First-principles data

compound	case	theory	remark	change in enthalpy on reaction, ΔH, at 298 K [eV]
the reaction RhCp(CO)2(g) + AlI3(g) + 1/2 H2(g) → RhAl(s) + CpH(g) + 2 CO(g) + 3/2 I2(g)	-	ωB97M-V with measured sublimation enthalpies and rev-vdW-DF2's formation energy of the solid	this method missed its lab check	1.21
reaction of MoF₆ gas with 6 Zn(C₂H₅)₂ gas to form solid molybdenum, 6 Zn(C₂H₅)F(g), 6 C₂H₄(g) and 3 H₂(g)	-	CCSD(T) with measured sublimation enthalpies	-	0.91
reaction Ru(MeCp)2(g) + 24 O3(g) → Ru(s) + 12 CO2(g) + 7 H2(g) + 24 O2(g)	-	ωB97M(2) with measured sublimation enthalpies	the same calculation in ωB97M-V missed its lab check	-93.69
the reaction Rh(C2H4)2Cp(g) + 20 O3(g) → Rh(s) + 9 CO2(g) + 9/2 H2(g) + 20 O2(g) + 2 H2O(g)	-	ωB97M(2) with measured sublimation enthalpies	the same calculation in ωB97M-V missed its lab check	-80.10
reaction Ni(CH₂CHCH₂)₂(g) + 2 SiH₄(g) → NiSi₂(s) + 2 CH₃CHCH₂(g) + 3 H₂(g)	-	ωB97M(2) with measured sublimation enthalpies and rev-vdW-DF2's formation energy of the solid	the same calculation in ωB97M-V missed its lab check	-1.92
reaction Sc(N(CH3)2)3(g) + 3/2 [AlCl3]2(g) + 3 H2(g) → Al3Sc(s) + 3 HCN(g) + 3 CH4(g) + 9 HCl(g)	-	ωB97M(2) with measured sublimation enthalpies and rev-vdW-DF2's formation energy of the solid	the same calculation in ωB97M-V missed its lab check	12.70
the reaction Ni(tmeda)Cl2(g) + 2 SiH2Cl2(g) → NiSi(s) + tmeda(g) + SiCl2(g) + 4 HCl(g)	tmeda: tetramethylethylenediamine	ωB97M-V with measured sublimation enthalpies and rev-vdW-DF2's formation energy of the solid	this method missed its lab check	3.04
reaction 2 Ru(chd)(CO)3(g) + Si3H8(g) → Ru2Si3(s) + 2 C6H6(g) + 6 CO(g) + 6 H2(g)	chd: 1,3-cyclohexadiene	ωB97M-V with measured sublimation enthalpies and rev-vdW-DF2's formation energy of the solid	this method missed its lab check	-1.72